Calculated properties

Mo3PtN (space group #221), (210)-oriented surface by r2SCAN meta-GGA -> surface energy 2.5 J/m²
Ag2InGaTe2Se2 (space group C2), (001) surface by r2SCAN+rVV10 -> surface energy 0.7 J/m²
KNa3SiO4 (space group #2), (110)-oriented surface by r2SCAN meta-GGA -> surface energy 0.6 J/m²
CuBSe2 (space group #115), (110)-oriented surface by r2SCAN+rVV10 -> surface energy 0.4 J/m²
Rb16B8O21 (space group P1), (010) surface by r2SCAN meta-GGA -> surface energy 0.3 J/m²
LiZr2Ta2C3O2 (space group #156), (0001)-oriented surface by r2SCAN meta-GGA -> surface energy 0.8 J/m²
PdTi7Si16O48 (space group #3), (100)-oriented surface by r2SCAN meta-GGA -> surface energy 0.8 J/m²
Li3Ta5V3Fe3Co5Si8 (space group #160), (10-11)-oriented surface, no spin by r2SCAN meta-GGA (remark: may be polar) -> surface energy 2.2 J/m²
KLi2SbTe4 (space group I-42m), (312) surface by r2SCAN+rVV10 (remark: perhaps lowered by a distortion) -> surface energy 0.4 J/m²
SrAg2V4O12 (space group #125), (201)-oriented surface by r2SCAN meta-GGA -> surface energy 0.6 J/m²
W2NiRhB2 (space group #31), (001)-oriented surface, no spin by r2SCAN meta-GGA -> surface energy 3.1 J/m²
Cu3Be2Ga3Te8 (space group #81), (111)-oriented surface by r2SCAN+rVV10 (remark: may be polar) -> surface energy 0.6 J/m²
PaV2Si2C (space group P4/mmm), (102) surface by r2SCAN meta-GGA -> surface energy 2.2 J/m²
CrSi11O25 (space group #5), (001)-oriented surface, no spin by r2SCAN meta-GGA -> surface energy 0.4 J/m²
B-Ta2O5 (space group #15), (11-1)-oriented surface by r2SCAN meta-GGA -> surface energy 1.1 J/m²
FeW4(N2)2(N3)22Br (space group P1), (010) surface by r2SCAN+rVV10 -> surface energy 0.1 J/m²
SrBi2O6 (space group #162), (0001)-oriented surface by r2SCAN meta-GGA (remark: perhaps lowered by a distortion) -> surface energy 1.5 J/m²
Mn3(AsO4)2 (space group #212), (110)-oriented surface by r2SCAN meta-GGA -> surface energy 0.5 J/m²
CdBeTe2 (space group #92), (101)-oriented surface by r2SCAN+rVV10 -> surface energy 0.4 J/m²
LuBi3O6 (space group #148), (10-10)-oriented surface by r2SCAN meta-GGA (remark: perhaps lowered by a distortion) -> surface energy 0.4 J/m²
full-Heusler Fe2TaAl (space group Fm-3m), (100) surface, no spin by r2SCAN meta-GGA (remark: may be polar) -> surface energy 3.8 J/m²
InBAs2 (space group #122), (102)-oriented surface by r2SCAN+rVV10 -> surface energy 0.8 J/m²
C54 TiGe2, (100)-oriented surface by DFT (PBEsol) -> surface energy 1.5 J/m²
InAlO3 (space group P63/mmc), (10-10) surface by r2SCAN meta-GGA -> surface energy 1.2 J/m²